1. Pd7B4 (space group C2/c), (31-1) surface: DFT (r2SCAN) work function φ 4.55 eV